Computed values

* CaFe2O4-type BaLa₂O₄: r²SCAN + SOC valence spin splitting 0.00 meV, valence spin splitting coefficient α 0.00 eV Å, conduction spin splitting 0.00 meV, conduction spin splitting coefficient α 0.00 eV Å
* AgVO₃·H₂O (Pnma, no. 62): r²SCAN + SOC valence spin splitting 0.00 meV, valence spin splitting coefficient α 0.00 eV Å, conduction spin splitting 0.00 meV, conduction spin splitting coefficient α 0.00 eV Å